{"compound": "isolated system of one neutral zirconium atom and one neutral tin atom", "system": "zero of energy at infinitely separated atoms, lowest electronic state obtained", "method": "scalar-relativistic PBE0", "remark": "not checked against measurements", "interaction energy at a separation of 0.3 Å [eV]": 11652.3, "interaction energy at a separation of 0.35 Å [eV]": 8004.8, "interaction energy at a separation of 0.4 Å [eV]": 5506.3, "interaction energy at a separation of 0.45 Å [eV]": 3916.4, "interaction energy at a separation of 0.5 Å [eV]": 2887.6, "interaction energy at a separation of 0.6 Å [eV]": 1670.1}
{"compound": "otherwise H-covered Ge0.875Sn0.125(001)-2×1, strained to the lattice of Ge (−1.9%)", "system": "reaction SiHCl3(g) → SiHCl2* + Cl* (dissociative adsorption) at the two atoms of one dimer (bare Ge and bare Ge), 2.56 nm² cell", "method": "rev-vdW-DF2//r2SCAN+rVV10", "remark": "r2SCAN+rVV10 missed its lab check on barriers; a barrierless path may exist; one random arrangement of the alloy", "ΔE‡ (from the adsorbed state) [eV]": 0.51, "ETS relative to separated reactants [eV]": 0.16, "reverse barrier height Eb,rev [eV]": 1.35, "effective energy barrier (largest climb from any state to any later state on the path) [eV]": 0.51}